DFT results

(100) tetragonal Fe2MnNi surface [#139], film thickness 5.2 Å by PET-OMat-S (machine-learned potential) -> surface energy per unit area 2.57 J/m²
FePtPd2Ni12 [Pmm2], neutral Ni vacancy (site 5 of 8), 32-atom cell, from the pure elements by r²SCAN -> formation energy 0.99 eV
tetragonal ordered InP0.8Sb0.2 [#82] by GFN1-xTB (tight binding) -> θD from elastic constants 225.3 K
rhombohedral HfIn2MgO6 [#146], Si_In center (site 1 of 2), sublattice concentration 1/8 by r²SCAN -> substitution energy -0.09 eV